aqueous conversion of [WF5(H2O)] (octahedral, doublet) to [WF5(H2O)2] (pentagonal bipyramidal, doublet), H₂O(l) used to balance the equation | r²SCAN-D4/SMD//B3LYP-D4 with no outer waters (remark: not checked against measurements) | change in standard Gibbs free energy at 25 °C: 19.4 kJ/mol
Sn-substitutional Si in freestanding ML 1T-SnS$_{2}$ | HSE (remark: the defect holds the carrier little better than the perfect sheet does; one charge is never the lowest in HSE06 (negative U); such values missed their lab check) | (+/0) donor level above the valence band: -0.06 eV | (+/0) donor level below the conduction band: 2.58 eV | vacuum-referenced (+1/0) charge transition level: -7.50 eV
cubic HfO$_{2}$ (111) slab model (space group P$\bar{4}$3m, 3 cation layers, no substrate), clean surface, symmetry-constrained | HSE06 on r²SCAN+rVV10 geometries (remark: not checked against measurements; keeps its phase only while its symmetry is held) | surface energy γ (mean of both faces): 1.12 J/m² | energy above the bulk monoclinic (P21/c) polymorph: 701.9 meV per cation | absolute vacuum-level difference between the two surfaces: 0.03 eV
one N atom replacing one O atom in amorphous In-Ga-Zn oxide (In:Ga:Zn atomic ratio 4:2:3), O site, d(O–Ga) = 1.89, 1.92 Å and d(O–In) = 2.29, 2.30 Å in the pristine structure | HSE06 (relaxed in HSE06) (remark: a learned potential made the glass; not checked against measurements, and a related check on crystals missed; one site in one model) | energy of the oxygen vacancy filling reaction with half a molecule of N$_{2}$ (defect charge 0 unfilled and -1 filled, Fermi level at the conduction band minimum, negative if favoured): -0.45 eV | energy of the oxygen vacancy filling reaction with half a molecule of N$_{2}$ (defect charge +2 unfilled and -1 filled, Fermi level at the conduction band minimum, negative if favoured): 0.41 eV
elementary step CH$_{3}$CHCH* → CH$_{3}$CCH* + H* at the N/Ti-terminated (100) surface of TiN | rev-vdW-DF2 | C-H bond length in the transition state (breaking bond): 1.53 Å | abs(ν$_{imag}$) at the TS, rigid slab: 768 cm⁻¹ | total net Bader charge of the adsorbed species in the TS geometry: -0.56 e | zero-point energy correction to the forward activation energy: -0.15 eV
Ga DB backed by three N atoms near the interface of Si$_{3}$N$_{4}$ with the polar faces of Al$_{0.25}$Ga$_{0.75}$N, 0.6 Å into the Al0.25Ga0.75N from interface 1, the metal face, (0001), of Al0.25Ga0.75N against Si3N4, total charge 0, reaction: Ga• + H2O → Ga-OH + H | HSE (remark: one path at one site in one model; the bonds that change differ from those named; the products have a lower arrangement; not checked against measurements) | final-state energy on the reaction path, measured from the unreacted neutral dangling bond and isolated H$_{2}$O: 0.08 eV
bare Cu(100) surface, ordered monolayer of the alkyne C10H18 (R-C≡CH → RCC* + ½ H2, R = octyl), grafting density 5.26 molecules/nm², 2 per simulation cell | r²SCAN+rVV10 on rev-vdW-DF2 geometries (remark: not checked against measurements) | SAM formation energy per molecule vs the unfunctionalized surface and gas-phase precursor (negative if exothermic): -1.92 eV | substrate work function before coating: 4.66 eV
gaseous RuCl(CO)3, name: tricarbonylchlororuthenium | B2GP-PLYP-D3(BJ)//ωB97X-D3(BJ) (remark: not checked against measurements) | first vertical ionization energy: 9.35 eV | first adiabatic ionization energy: 8.04 eV | electron affinity (vertical): 2.90 eV | adiabatic electron affinity: 3.24 eV | E(neutral) − E(anion) at the anion's equilibrium geometry: 3.99 eV
the gas-phase dissociation HfH(iPr)3 → Hf(iPr)3 + H | B2GP-PLYP-D3(BJ)//ωB97X-D3(BJ) (remark: not checked against measurements) | BDE at 0 K: 3.54 eV
gas-phase reaction SiH2F2 → SiHF2 + H | ωB97M-V//PBE0-D3(BJ) (remark: not checked against measurements) | ΔH$_{rxn}$ at 298 K: 403.8 kJ/mol
gas-phase dissociative ionization e⁻ + FeCp(SiH3)(CO)2 → Fe(SiH3)(CO)2 + Cp⁺ + 2 e⁻ | PBE0-D3(BJ)//ωB97X-D3(BJ) (remark: not checked against measurements; the double hybrid and the other functionals disagree; a ground state's spin is unsure) | thermochemical threshold E$_{th}$(0 K): 12.35 eV
RP Sr$_{3}$Ti$_{2}$O$_{7}$, (001) film at -3% biaxial strain, space group Ccce | GGA-PBEsol (remark: not checked against measurements) | softest optical mode frequency at Γ (24 atoms per cell, LO-TO splitting not included): 91 cm⁻¹ | max. optical phonon freq. at Γ (24-atom cell, no NAC): 863 cm⁻¹
Ru(PhEt)(chd) adsorbed on Ru(0001) precovered with 0.6 PhEt per nm², 1.59 nm² cell, PhEt: ethylbenzene, chd: 1,3-cyclohexadiene | rev-vdW-DF2 | adsorbate net charge from Bader charge analysis: -0.18 e | adsorption-induced work function shift Δφ: -0.78 eV | highest-frequency harmonic mode of the adsorbate: 3083 cm⁻¹
orthorhombic YNiGa (Pnma), relaxed using the r2SCAN functional, b the shortest axis and c the longest | HSE06 + Boltzmann transport with a constant mean free path (remark: the same calculation in r2SCAN missed its lab check; a component's sign depends on the scattering that is assumed) | ordinary low-field Hall coefficient R$_{H}$ for B ∥ a at 295 K (negative for electrons): -1.60 ×10⁻¹⁰ m³/C | low-field Hall coefficient R$_{0}$ for H ∥ b at T = 295 K: -6.72 ×10⁻¹⁰ m³/C | ordinary Hall resistivity per unit field ρ$_{H}$/B at 295 K for weak B along c (negative for electron-like conduction): -0.468 ×10⁻¹⁰ m³/C | ordinary R$_{H}$ at 295 K (low-field limit, directional average, negative if electron-like): -2.93 ×10⁻¹⁰ m³/C
amorphous In-Ga-Zn oxide (In:Ga:Zn = 3:1:2), In atom (neighbours O at 2.12, 2.16, 2.17, 2.22, 2.24 and 2.27 Å; nearest metal Zn at 3.23 Å; 4.0 Å from the defect) at interstitial H (charge 0; as H on metal; nearest metals Zn at 1.9 Å, In at 2.0 Å, Ga at 2.6 Å, In at 2.9 Å and Zn at 3.0 Å) | r²SCAN (remark: a learned potential made the glass; the structure isn't a minimum in HSE06; this method's Ga and In couplings were 30 to 70% too small in two measured radicals; the isotropic part lacks core polarization; this form is never the stable one in HSE06) | isotropic ¹¹⁵In HFCC: -48.6 MHz | ¹¹⁵In hyperfine coupling tensor principal component (smallest in magnitude): -47.9 MHz | principal value of A(¹¹⁵In) with the second-largest magnitude: -48.4 MHz | principal hyperfine parameter A$_{ii}$ of ¹¹⁵In (largest in magnitude): -49.4 MHz
α-cristobalite SiO2(101) with 4.9 single silanols per nm², band of the Si-O stretch of OH bonded to Si (mixed with the motion of the slab's own bonds; bend of OH bonded to Si; one mode per cell) at the reacting site before the step O-HfCl3* + N2H4 → O-HfCl2(NHNH2)* + HCl (earlier: HfCl4 binds at O-H and loses Cl as HCl), 1.6 nm² cell | GGA-PBEsol | mean length of the bonds involved in the stretch: 1.628 Å
gas-phase reaction Sb(NMe2)3 → SbH(NMe2)2 + MeN=CH2 | CCSD(T)//PBE0-D3(BJ) (remark: not checked against measurements) | enthalpy of activation at 298 K (one step): 236.1 kJ/mol
substitutional nitrogen impurity (N_O) in amorphous In$_{2}$O$_{3}$, at an O position whose bonds to In were 2.10, 2.18, 2.21 and 2.22 Å long before the defect was created | HSE (remark: a learned potential made the glass; not checked against measurements, and a related check on crystals missed; a single hole may be bound too weakly; one site in one model) | (+/0) donor level below the conduction band: -0.18 eV | (0/-) acceptor level below the conduction band: 0.37 eV | (+/0) donor level above the valence band: 2.09 eV | (0/-) acceptor level above the valence band: 1.55 eV
dissociation of [MoO$_{2}$(C$_{3}$H$_{2}$O$_{4}$)(OH)(H$_{2}$O)]⁻ into [MoO$_{3}$(C$_{3}$H$_{2}$O$_{4}$)(H$_{2}$O)]²⁻ and H⁺ in water, ligand, in any protonation state: malonate | ωB97M-V/SMD//B3LYP-D4 with 12 explicit outer waters (remark: this method missed its lab check; the method's mean absolute error on like measurements is 1.6 log units) | pKa (25 °C): 1.8 | standard reaction free energy ΔG° at 25 °C: 10.0 kJ/mol
single Mn atom on freestanding monolayer h-BN with a tetravacancy (one N and its three nearest neighbours missing) | RPBE on r²SCAN+rVV10 geometries (remark: the same calculation in r2SCAN+rVV10 missed its lab check) | −ΔE$_{ads}$ at the most stable site, relative to the free atom: 6.15 eV | energy of the most strongly bound site measured from the adatom state on the pristine sheet: -6.22 eV
dissociation of adsorbed CO into adsorbed C and O atoms on Mo(110) with 7.1 preadsorbed CO per nm², 1.12 nm² surface supercell | r²SCAN+rVV10//rev-vdW-DF2 (remark: the same calculation in rev-vdW-DF2 missed its lab check on clean surfaces' barriers; the barrier may be too high, as the path starts above the reactants' lowest state) | activation energy from the adsorbed reactant: 1.23 eV | E$_{TS}$(covered) − E$_{TS}$(clean), both relative to the gas phase: 0.67 eV
rutile TiO2 with 1 Ge for Ti in 8 formula units, (110) film at +2% biaxial strain, space group C2/m, the ideal rutile cell's axes a ≤ b, single domain at 0 K and fixed strain | r²SCAN+rVV10 with PBEsol's Born charges and ε∞ (remark: this method missed its lab check; functionals disagree on whether it's polar; for one orientation of the dopants; the soft mode is very sensitive to the pseudopotentials; undoped rutile TiO2 comes out much too soft) | min. principal dielectric constant (static): 130 | intermediate principal static dielectric constant: 366 | largest eigenvalue of the static dielectric tensor: 1500
acac-release step BHOC(CH$_{3}$)(CHC(CH$_{3}$)(O))* ⟶ acac* + BH* at the Rh(111) surface, acac: acetylacetonate | RPBE//rev-vdW-DF2 | activation energy from the adsorbed reactant: 1.25 eV
hydroxylated monoclinic ZrO$_{2}$ ($\bar{1}$11) surface with a bridging OH density of 4.5 nm⁻², reaction O-[C6H11]* + Ru(EtCp)2 → O-Ru(EtCp)* + [C6H11]EtCp* (Ru(EtCp)2 = bis(ethylcyclopentadienyl)ruthenium) at a full inhibitor layer of 3-hexyne (bound by hexyne + H* → C6H11*; 3.0 per nm²), surface cell area 1.33 nm², p = 10 Pa | transition-state theory on r²SCAN+rVV10 (remark: not checked against measurements; from a constrained structure, not a true saddle; with estimated vibrations) | lg(A/s⁻¹) for the forward reaction of the adsorbed reactant, T = 250 °C: 12.5 | log10 of the first-order rate constant for reaction of the adsorbed species, in s⁻¹, at 250 °C: -65.7